Calculated properties

formula & space group & system & method & remark & result \\
\hline
CuCo3O6 & C2/m & (111) surface & r²SCAN & - & surface energy 0.98 J m⁻² \\
orthorhombic BiO$_{6}$ScTe & P2$_{1}$2$_{1}$2$_{1}$, orthorhombic & - & GGA-PBEsol & - & magnetization M 0.00 μB per atom \\
rhombohedral BaCdP$_{2}$Pb & R$\bar{3}$m, rhombohedral & temperature: 600, bands: hse06, carriers: holes, doping: 19 & AMSET without the carriers' screening of phonons (r2SCAN's bands fitted to HSE06's, with spin-orbit coupling) & - & Seebeck coefficient calculated with AMSET at 600 K and a hole concentration of 10¹⁹ cm⁻³ 344 uV/K; maximum p-type power factor at 600 K from AMSET 9.8 μW/(cm K²); maximum p-type power factor along the best axis at 600 K from AMSET 11.5 μW/(cm K²); ratio of the maximum p-type power factor along the best axis to the worst-axis power factor at the same carrier concentration (AMSET, 600 K) 1.8; p-type zT_max at 600 K for an assumed κ$_{lat}$ 0.47 \\
tetragonal thallium(I) fluoride & P4/nmm, tetragonal & - & HSE & - & N$_{v}$*K* for holes (HSE06) 1.2; smallest principal hole effective mass (HSE06) 0.85 m0; largest principal hole effective mass (HSE06) 2.11 m0; assured N$_{v}$*K* for holes (HSE06) 1.2; assured DOS mass m$_{d}$* for holes from HSE06 1.62 m0; mean intralayer hole effective mass with the HSE06 hybrid functional 2.11 m0 \\
HfTaMoTc & F-43m & - & r²SCAN & - & computed E$_{g}$ 0.00 eV \\
hexagonal BCoTi & P$\bar{6}$2m, hexagonal & (11$\bar{2}$1) slab, no spin & r²SCAN & - & surface energy 2.93 J m⁻² \\
tetragonal AgBeHgInTe$_{4}$ & I$\bar{4}$, tetragonal & - & r²SCAN & - & incompressibility 45 GPa \\
monoclinic Pt$_{2}$Sb$_{2}$SnTe & P2$_{1}$, monoclinic & - & r2SCAN+rVV10 & - & magnetization M 0.00 μB per atom \\
monoclinic FeGa$_{2}$In & P2$_{1}$/c, monoclinic & temperature: 300, bands: hse06, carriers: holes, doping: 19 & strained cells' levels (r2SCAN, without spin-orbit coupling) & - & valence-band deformation potential 0.7 eV \\
hexagonal BaMgMo$_{3}$O$_{8}$ & P6$_{3}$mc, hexagonal & (10$\bar{1}$0) slab & r²SCAN & - & IP 5.18 eV \\
tetragonal GaPd$_{3}$ & I4/mmm, tetragonal & - & r²SCAN & - & magnetization M 0.00 μB per atom \\
TaSi2P4 & R3m & - & r2SCAN+D4 & - & magnetization M 0.00 μB per atom \\
orthorhombic Ca$_{6}$MgPd$_{2}$ & Immm, orthorhombic & - & r²SCAN & - & magnetization M 0.00 μB per atom \\
KCdAlTe3 & C2/c & - & r²SCAN & - & computed direct band gap 2.22 eV \\
NbZn2Ga & P4/mmm & spin-orbit: if heavy & phonons alone in r2SCAN, at 300 K & - & phonon-limited electrical resistivity at 300 K 7.09 μΩ·cm; r2SCAN electron mean free path at 300 K, including any spin-orbit correction 25.3 nm \\
ScHfCu2 & Fm-3m & (100) surface & r²SCAN & - & surface energy 2.00 J m⁻² \\
Si2TeS3 & P2221 & (010) surface & r2SCAN+rVV10 & - & surface energy 0.66 J m⁻² \\
chalcopyrite As$_{2}$MgSn & - & - & HSE & - & computed direct band gap 1.30 eV \\
cubic CN$_{7}$Ta$_{8}$ & Fm$\bar{3}$m, cubic & (311) slab & r²SCAN & perhaps lowered by a distortion & surface energy 1.51 J m⁻² \\
triclinic ScSe$_{2}$Te$_{2}$Y & P$\bar{1}$, triclinic & - & r²SCAN & - & enthalpy of formation -1.52 eV per atom \\
rhombohedral Pt$_{4}$SeTe$_{3}$ & R3m, rhombohedral & - & r2SCAN+D4 & - & shear modulus G 28 GPa; Young's modulus E 72 GPa \\
Th3P4-type Sb$_{4}$Th$_{3}$ & - & temperature: 600, carriers: electrons, doping: 19 & r²SCAN & - & effective POP energy 19 meV; P-wave modulus M as provided to AMSET 141 GPa \\
orthorhombic InNaSb$_{2}$ & Aem2, orthorhombic & - & r2SCAN+rVV10 & - & mass per unit volume 5.15 g/cm3; signed distance to the hull of all other phases (positive above) 72 meV/atom; cohesive energy of the solid 2.58 eV per atom; Fermi-level density of states 0.05 per eV per atom \\
α-dibasic lead sulfate & - & (100) slab & r²SCAN & - & surface energy 0.29 J m⁻² \\
Be3CoS4 & Pmn21 & - & r²SCAN & - & cell volume per atom 15.5 Å³/atom \\
Ag2HgZn2 & I4mm & - & G₀W₀@r2SCAN & - & excited-electron lifetime at 2 eV from one-shot GW 19.9 fs; electron inelastic mean free path λ at 2 eV in the G0W0 approximation 22.1 nm; electron inelastic mean free path λ at 5 eV in the G0W0 approximation 4.7 nm; τ$_{h}$ at 2 eV (G₀W₀) 15.1 fs; hole IMFP at 2 eV (G0W0) 15.7 nm \\
monoclinic mercurous molybdate (Hg$_{2}$MoO$_{4}$) & Pc, monoclinic & - & r2SCAN with independent particles and HSE06's gap & - & Abbe no. 12.1; polarization anisotropy of the absorption onset 0.11 eV; high-frequency dielectric constant ε$_{∞}$ in the independent-particle approximation 5.62; maximum theoretical power conversion efficiency (PCE) of a solar absorber layer 500 nm thick 1.2 %; abs. coeff. (589 nm) 0.00 per μm \\
orthorhombic In$_{4}$S$_{3}$ & Pnnm, orthorhombic & temperature: 600, bands: hse06, carriers: electrons, doping: 19 & strained cells' levels (r2SCAN, without spin-orbit coupling) & - & deformation potential Ξ of the conduction band 2.0 eV \\
CrB-type scandium monosilicide & - & spin-orbit: if heavy & r²SCAN & - & phonon-limited resistivity at 300 K along the most conductive direction (r2SCAN, with any spin-orbit correction) 8.71 μΩ·cm; resistivity along the most resistive direction divided by that along the least resistive (r²SCAN, any spin-orbit correction included) 5.42; phonon contribution to the resistivity at 77 K from Ziman's formula with the r2SCAN functional and any spin-orbit coupling (SOC) correction 1.43 μΩ·cm; phonon-limited TCR at 300 K (r2SCAN, including any SOC correction) 0.411 % per K; τ$_{Drude}$ (300 K, r2SCAN, SOC-corrected where applicable) 17.2 fs; r2SCAN plasma frequency 4.01 eV \\
β′-molybdenum(VI) oxide & P2$_{1}$/c, monoclinic & temperature: 300 & Boltzmann equation in r2SCAN & - & average lattice thermal conductivity at 300 K from the Boltzmann transport equation with r2SCAN 4.64 W/mK; smallest principal value of the lattice thermal conductivity tensor at 300 K from the Boltzmann transport equation with r²SCAN 3.04 W/mK; lattice thermal conductivity anisotropy ratio κ$_{max}$/κ$_{min}$ at 300 K (BTE, r2SCAN) 2.44; mean fractional phonon linewidth at T = 300 K from r²SCAN Boltzmann transport calculations 2.38 %; Wigner coherence term as a fraction of the total lattice thermal conductivity at 300 K (r2SCAN, Boltzmann transport) 17.34 % \\
tetragonal Ba$_{2}$HInO$_{3}$ & P4/nmm, tetragonal & bands: r2scan, direction: fastest, kelvin: 300, field: 100, length: 50 & Monte Carlo on r2SCAN's valleys & - & electron drift velocity v$_{d}$ at E = 100 kV/cm 0.40 10⁷ cm/s; ensemble-averaged electron energy at a field strength of 100 kV/cm 0.042 eV; average electron velocity over the first 50 nm at 100 kV/cm 0.39 10⁷ cm/s; MC-simulated electron mobility μ$_{n}$ along the applied field 45 cm²/(V s) \\
monoclinic F$_{3}$MoO$_{24}$Re$_{2}$W$_{6}$ & C2/m, monoclinic & - & r²SCAN & - & enthalpy of formation -2.25 eV per atom \\